Simulation summary

Calculations on the reaction Hf(OtBu)4 → C16H35HfO4* + H* (by C-H scission; Hf(OtBu)4 = tetrakis(tert-butoxo)hafnium) at a full inhibitor layer of 3-hexyne (bound by hexyne → C6H9* + ½ H2; 3.2 per nm²), less one molecule per cell, on bare Ru(0001) (1.57 nm² cell) with r2SCAN+rVV10 yield a Bader partial charge on the reacting Ru atom in the transition-state structure of 0.12 e, a Bader partial charge on the reacting C atom in the transition-state structure of -0.20 e and a Bader partial charge on the reacting H atom in the transition-state structure of -0.05 e.